With r²SCAN ΔSCF, we obtain for Ti on Hf's site next to interstitial O in monoclinic HfO2 (space group P21/c) (charge +2, atom: O with 2 O at 1.46 to 1.49 Å, 1 Ti at 2.20 Å and 1 Hf at 2.70 Å, part of the defect) (remark: such values missed their lab check) an initial-state part of the O 1s shift (relative to the mean over O's sites in the perfect crystal) of 6.00 eV.
Calculations on F on O's site in amorphous InGaZnO4 (mean over 3 sites with 3 In + 1 Ga around the defect's anion, Fermi level at the conduction band minimum, against ½F2 and ½O2) with HSE (remark: a learned potential made the glass; not checked against measurements; some sites trap no further electrons; some of its traps are shallow in r2SCAN, and may ionise in a larger cell) yield a formation energy (charge -1) of 1.43 eV.
With GGA-PBEsol, we obtain for the band of the Si-H stretch of SiH bonded to three Si (one mode per cell) at the reacting site after the step Si-H* + MoO2Cl2 → Si-MoO2Cl* + HCl on Si(100)-(2×1), with one H on each dimer atom (1.2 nm² cell) (remark: not checked against measurements; the product may have lower forms; rough, from few k-points) an infrared intensity (per cell, summed over both in-plane directions) of 7.0 km/mol.
Calculations on the oxidation of the Si-Si bond in the silicon cluster model SiH(SiH3)(OH)-SiH3 by H2O2 in aqueous solution (3 further explicit waters, etchant at 1 mol/L, one-step oxidation) with PBE0-D3(BJ)/SMD//B3LYP-D4 (remark: this method missed its lab check; a lower path may exist) yield a Gibbs energy barrier at 25 °C (largest rise from the reactants or any minimum reached first) of 95.0 kJ/mol and a log10 of the Eyring rate per bond in s⁻¹ (25 °C, 1 mol/L of etchant) of -3.9.
With r²SCAN+rVV10//rev-vdW-DF2, we obtain for the reaction SiI3N(CH3)2* → SiI2N(CH3)2* + I* on Si-terminated C49-TiSi2(021) (axes a < c < b) (remark: the same calculation in rev-vdW-DF2 missed its lab check) an activation barrier from the adsorbed reactant of 0.30 eV and an energy of the transition state relative to the gas-phase reactant of -0.48 eV.
Calculations on Cu/Co(0001) (single adatom, B step, triangular microfacet) with r²SCAN+rVV10 (remark: this method missed its lab check on metal adatoms) yield an adsorption energy at the step's foot, from the free atom (negative if bound) of -3.885 eV.
With LAK, we obtain for LaNiSn (space group Pnma) (r2SCAN structure, axes b < c < a) a ballistic conductance per area (across the (111) plane) of 0.323 ×10¹⁵ S/m².
Calculations on an adsorbed Nb monomer on graphene with rev-vdW-DF2 (remark: the same calculation in r2SCAN+rVV10 missed its lab check on metal adatoms; functionals disagree on its spin) yield an adsorption energy from the free atom (negative if bound) of -1.672 eV.
Calculations on polar orthorhombic (Pca21) Hf0.5Zr0.5O2 with La on 6.25% of the cation sites and compensating vacancies on 1.56% of the O sites ((001) film at -3% biaxial strain, one quasi-random Hf15Zr15La2O63 cell) with GGA-PBEsol (remark: not checked against measurements) yield a lattice constant a of 5.113 Å, a lattice constant b of 4.908 Å and a lattice constant c of 5.218 Å.
With PBEsol ΔSCF on r²SCAN+rVV10 geometries, we obtain for an Al atom (bonded to O and 2 C, and to 2 Mo of the surface) of intact adsorbed AlMe2(OiPr) on pristine Mo(110) (coverage 0.89 per nm²) (remark: not checked against measurements; at best metastable, as a reacted form is lower) a core-level Al 2p3/2 binding-energy shift (relative to Al bonded to O and 2 C in gaseous AlMe2(OiPr), after adding the adsorbate-free surface's work function) of -1.92 eV.
With LC-ωPBE-D3(BJ)/SMD//B3LYP-D4, we obtain for aqueous-phase scission of the silicon–germanium bond in Si(GeH3)(OH)2-GeH3 (a molecular model for SiGe) by HF (3 further explicit waters, etchant at 1 mol/L, associative path) (remark: this method missed its lab check) a Gibbs energy of the reactant complex relative to the separated reactants (25 °C) of 22.7 kJ/mol, a Gibbs energy of the first transition state relative to the separated reactants (Si-F forms and 2 H transfers, 25 °C) of 55.5 kJ/mol, a Gibbs energy of the first intermediate relative to the separated reactants (adduct, 25 °C) of 49.7 kJ/mol, a Gibbs energy of the second intermediate relative to the separated reactants (with the bond broken and a new group on the center, 25 °C) of 56.9 kJ/mol and a Gibbs energy of the product complex relative to the separated reactants (25 °C) of -90.2 kJ/mol.
Calculations on HfCp2Me2 adsorbed on β-Si3N4(0001) with 6.0 F and 6.0 NH per nm² (coverage 0.67 per nm², intact) with r²SCAN+rVV10 (remark: not checked against measurements; at best metastable, as a reacted form is lower in r2SCAN+rVV10) yield an adsorption energy (negative if bound) of -0.60 eV.